cubic potassium cadmium chloride KCdCl3 (Pm-3m, #221) was studied in PBE, where its lattice parameter a equals 5.260 Å, its calculated density equals 2.943 g/cm^3 and its average nearest-neighbor distance ⟨d_NN⟩ equals 2.848 Å. In experiments on KCdCl3 (E24, Pnma), the density is 3.33 g/cm³.
rhombohedral zinc indium scandium oxide Zn3InScO6 (R3m, #160) was studied in HSE03, where its theoretical minimum vertical band gap equals 2.815 eV.
monoclinic ordered Sn0.5Ge0.5Te (Cm, #8) was studied in HSE06 (remark: doubtful: it includes the strain energy of another functional's geometry), where its energy per atom referenced to the C2/m atomic arrangement equals -34.08 meV/atom.
Within PBE, rutile MgF2 (P42/mnm) is found to have a lattice parameter a of 4.697 Å, a unit-cell edge length c of 3.094 Å, a calculated density of 3.031 g/cm^3 and an average nearest-neighbor distance ⟨d_NN⟩ of 2.016 Å. Experiment gives MgF2 (P42/mnm) a = 4.621 Å (tetragonal) and a density of 3.177 g/cm³ (sellaite, X-ray).
Within LDA, trigonal ordered Si0.5Sn0.5 (P3m1, #156) is found to have a calculated density of 4.646 g/cm^3, an average nearest-neighbor distance ⟨d_NN⟩ of 2.502 Å, a lattice parameter a of 4.178 Å, a unit-cell edge length c of 10.41 Å and a Sn-site bond length averaged over the 4 nearest neighbours of 2.671 Å.
Within optB88-vdW, In2GaAl3N6 (Cm) (remark: doubtful: it includes the strain energy of another functional's geometry) is found to have a ΔE_f of -1.04 eV atom⁻¹.
trigonal ordered MoSSe0.5Te0.5 (P3m1, #156) (uniaxial [0001] strain of -2%) was studied in PBE+D3(BJ), where its theoretical minimum vertical band gap equals 0.517 eV.
Within MACE-MPA-0 (machine-learned potential), orthorhombic hafnium niobium vanadium oxide Hf2NbVO8 (Cmm2, #35) (remark: without LO-TO splitting) is found to have a highest Γ-point phonon frequency of 746 1/cm.
Within LDA, tetragonal copper hafnium vanadium oxide Cu2HfVO4 (P4/mmm, #123) (using the Li2HfVO4 cell parameters) is found to have a DOS near E_F (about ±0.2 eV) of 0.337 states/eV per atom, a spin polarization near E_F of 49.76 % and a maximum local spin moment of 1.856 μ_B.
B6N5P (Cm) was studied in SCAN (remark: doubtful: it includes the strain energy of another functional's geometry), where its ΔE_f equals -0.88 eV atom⁻¹.
ZrTi2Nb2N5 (R3m) (+4.5% shear strain between [0001] and [1-100]) was studied in PBEsol, where its DOS near E_F (about ±0.2 eV) equals 0.406 states/eV per atom.
VReIr6 (P-6m2) (-1.5% biaxial strain in the (10-10) plane) was studied in PBE, where its atomic volume equals 14.0 Å³/atom.
Within PBEsol, tetragonal TiZrCN (P4/mmm, #123) is found to have a lowest optical-branch frequency at the BZ center (negative for an imaginary mode) of 248.6 1/cm.
tetragonal cerium ruthenium bismuth oxide Ce2RuBiO6 (P4/mmm, #123) was studied in PBEsol (remark: doubtful), where its DOS near E_F (about ±0.2 eV) equals 2.138 states/eV per atom, its spin polarization near E_F equals 92.19 % and its maximum local spin moment equals 1.052 μ_B.
Within PBEsol, rhombohedral TiSiC2 (R3m, #160) (remark: doubtful) is found to have an average electron effective mass of 0.80 m0.
rhombohedral NiLiSeTe (R3m, #160) (pressurized to 12 GPa) was studied in PW91, where its theoretical E_g equals 0.00 eV.
hexagonal Lu-Pt-Sn compound LuPtSn (P-62m, #189) ((0001) plane strained biaxially by +3%) was studied in r²SCAN, where its strain component in the direction normal to (0001) equals -4.278 %.
Within PBEsol, trigonal Pb3GeSn2 (P3m1, #156) is found to have a DOS near E_F (about ±0.2 eV) of 0.215 states/eV per atom.
Within WC, trigonal Sc3C2Br (P-3m1, #164) is found to have a theoretical minimum vertical band gap of 0.469 eV.
Within rSCAN, orthorhombic ordered Ta0.5Nb0.5As (Imm2, #44) is found to have an atomic volume of 17.4 Å³/atom.
Cs2HfBr3I3 (R3m) was studied in r²SCAN, where its ΔE_f equals -1.83 eV atom⁻¹.
An isolated sheet of ordered WSe1.5Te0.5 (biaxially strained in plane by +3.2%) was studied in HSE06 (remark: doubtful), where its CBM depth below vacuum equals 3.75 eV.
rhombohedral scandium niobium carbide ScNbC2 (R-3m, #166) ((0001) plane strained biaxially by -0.5%) was studied in PBE, where its total density of states (TDOS) at E_F equals 0.157 states/eV per atom, its average electron speed at the Fermi level equals 5.660 10⁵ m/s, its energy difference ΔE with respect to the unstrained lattice equals 0.895 meV/atom and its mean biaxial stress (tension positive) equals -2.493 GPa.
trigonal ZrSSe (P-3m1, #164) was studied in PBE+D3(BJ), where its ΔE_f equals -1.51 eV atom⁻¹.
rhombohedral copper bromide Cu2Br3 (R-3c, #167) was studied in PBEsol, where its atomic volume equals 20.8 Å³/atom.
monoclinic ordered Mg0.25Cd0.5Zn0.25Te (Cm, #8) (+3% shear, axes [100] and [010]) was studied in LDA, where its average electron effective mass equals 0.09 m0.
Within LDA, trigonal Mg3Hg3SeTe5 (P3m1, #156) is found to have a theoretical minimum vertical band gap of 0.315 eV.
Within LDA, tetragonal TiW2GeSi5 (I4mm, #107) ((001) biaxial strain, ε_∥ = +3%, ε_⊥ = 0) is found to have a DOS near E_F (about ±0.2 eV) of 0.261 states/eV per atom.
infinite-layer CuCaO2 was studied in RPBE, where its DOS near E_F (about ±0.2 eV) equals 0.181 states/eV per atom and its average electron speed at the Fermi level equals 6.572 10⁵ m/s.
Within PBE+D3(BJ), hexagonal ordered In0.5Ga0.5Se0.5Te0.5 (P-6m2, #187) ((0001) plane strained biaxially by +0.5%) (remark: doubtful: differences from other cells or methods may come from unequal k-meshes, smearings or other settings) is found to have a lowest optical-branch frequency at the BZ center (negative for an imaginary mode) of 18.19 1/cm.
Within MACE-MPA-0 (machine-learned potential), cubic vanadium hafnium silicide V2HfSi (Fm-3m, #225) (uniaxial [001] strain of +2%) is found to have an energy difference ΔE with respect to the unstrained lattice of 0.739 meV/atom and an applied uniaxial stress (σ > 0 for tension) of 0.743 GPa.
Within LDA, monoclinic hafnium titanium nickel silicide Hf2TiNiSi4 (Pm, #6) is found to have a DOS near E_F (about ±0.2 eV) of 0.522 states/eV per atom.